Computed values

Calculations on wz-GaN:Be,Sn with 25% Be and 25% Sn as percentages of all cation sites (zero stress, one Ga$_{24}$Be$_{12}$Sn$_{12}$N$_{48}$ special quasirandom structure (SQS)) with HSE06 hybrid DFT (remark: not checked against measurements) yield a unit-cell edge length a of 3.180 Å and a lattice parameter c of 5.130 Å. Calculations on wurtzite GaN with Mg on 4.17% of the cation sites and Sn on 4.17% of the cation sites (stress-free, one quasi-random Ga44Mg2Sn2N48 cell) with r2SCAN+rVV10 (remark: not checked against measurements) yield a unit-cell edge length a of 3.197 Å and a lattice parameter c of 5.199 Å. With r2SCAN+rVV10, we obtain for rutile-phase TiO$_2$ containing 1 Ba in place of Ti and 1 vacant O site per 12 formula units (lowest-energy arrangement identified, zero stress, space group P1, ideal rutile cell setting with a ≤ b) (remark: not checked against measurements; the rutile cell is probably only metastable; the rutile cell is partly reconstructed; the rutile cell can't hold a distortion that may lower it) a unit-cell edge length a of 4.638 Å, a cell parameter along the b axis of 4.730 Å, a c of 2.958 Å, a unit-cell volume per formula unit (V/Z) of 32.40 Å^3 and a maximum deviation of the cell angles from 90° of 2.8 °. Calculations on perovskite-type CaHfO$_3$ (film orientation: (001), biaxial strain: +1%, SG: P21/m, axes: pseudocubic, a ≤ b) with DFT-LDA (remark: not checked against measurements) yield a unit-cell edge length a of 3.977 Å, a cell parameter along the b axis of 3.977 Å, a c of 3.918 Å, a unit-cell volume per formula unit (V/Z) of 61.92 Å^3, an average cation–anion–cation bond angle between linked octahedra of 145.3 ° and a maximum deviation of the cell angles from 90° of 2.1 °.